the iron germanide Fe$_5$Ge (space group P$\bar{3}$m1) was studied in BEEF-vdW, where its atomic volume equals 12 A^3/atom.

the tin platinum telluride Sn$_2$PtTe$_6$ (space group P$\bar{3}$m1) was studied in r2SCAN+rVV10, where its atomic volume equals 30 A^3/atom.